Computed values

Crystal  System  Theory  Remark  Change in adsorption energy relative to the clean surface (positive = weaker binding) [eV]
TiI₄ on H-covered, Si-terminated TiSi₂(111) (C54 phase, H coverage 17.6 nm⁻²)  slab cell with a surface area of 1.36 nm²  r²SCAN+rVV10//rev-vdW-DF2  the same calculation in rev-vdW-DF2 missed its lab check on clean surfaces; the surface itself rearranges; it may split as it lands; an adsorbed state may be short-lived; the layer has a lower arrangement that the search missed; the search may have missed a lower arrangement of the layer; may include a further rebuilding of the surface; it binds differently on the clean surface  0.80
CH₃CH₂I(ads) on Ru(0001) at a preadsorbed 1,5-COD coverage of 1.3 nm⁻²  1.59 nm² cell, cod: 1,5-cyclooctadiene  r²SCAN+rVV10//rev-vdW-DF2  the same calculation in rev-vdW-DF2 missed its lab check on clean surfaces; the clean surface's cell may differ in width  0.24